DFT results

| Crystal | System | Method | Remark | Result |
|---|---|---|---|---|
| germanium-doped α-Ga2O3 (R-3c), 6.25% Ga-site substitution, 2.6×10²¹ cm⁻³ | periodic neutral impurities, r2SCAN lattice of the undoped host, spin-orbit coupling neglected | TASK on r2SCAN geometries | not checked against measurements | number of conduction electrons per impurity atom 1 |
| CHOH on CO/Mo(110) at a precoverage of 7.1 CO/nm² | in-plane cell area 1.12 nm² | rev-vdW-DF2 | this method missed its lab check on clean surfaces; an adsorbed state may be short-lived | weakening of adsorption relative to the clean surface (positive if weaker) 0.18 eV |
| monoclinic Ga2O3 | Zn atom occupying a Ga lattice site adjacent to a N atom occupying an O lattice site, charge +3, spin 1/2, on the Ga site with 4 O at a mean 1.84 Å and the O site with 3 Ga at a mean 1.91 Å, about Cs symmetry, nucleus: Ga with 6 O at 1.86 to 2.25 Å, 2.62 Å from the atom with the most spin | HSE06 hybrid DFT | - | net spin within the atom's Voronoi cell 0.007 electrons; Ns↑ − Ns↓ in the atom's PAW sphere 0.002 electrons; atomic p spin population ρp (PAW sphere) 0.003 electrons; atomic d spin population ρd (PAW sphere) 0.001 electrons |
| the reaction Ta(CH3)2* → Ta(CH2)(CH3)* + H* on N-terminated ε-TaN(10-11) | - | harmonic transition-state theory on rev-vdW-DF2 | this method missed its lab check on barriers | log10 of the forward rate coefficient in s⁻¹ at 200 °C 9.9; log10 of the forward rate coefficient in s⁻¹ at 300 °C 10.5; log10 of the forward rate coefficient in s⁻¹ at 400 °C 10.9; log10(k_rev/s⁻¹) at 300 °C, per site at unit coverages 4.1 |